Computed values

GaIn3NAs3 [P1, triclinic] by r2SCAN → near-Fermi-level density of states (DOS, window half-width ≈ 0.4 eV) 0.083 states/eV per atom
Ti6CoGa2 [P-62m], neutral H interstitial, 27-atom cell by LDA → near-Fermi-level density of states (DOS, window half-width ≈ 0.4 eV) 1.161 states/eV per atom